| Crystal | Method | Remark | Shortest adatom–Al bond length at the global-minimum site [Å] | zad − z_top(clean) at the lowest-energy site [Å] | Adatom local spin magnetic moment, magnitude, by Hirshfeld analysis at the energetically most favourable site [μ_B] |
|---|---|---|---|---|---|
| single nickel atom on the (100) face of aluminum | r2SCAN+rVV10 | the adatom is metastable, as it's lower once it enters or rearranges the surface | 2.24 | -0.21 | 0.00 |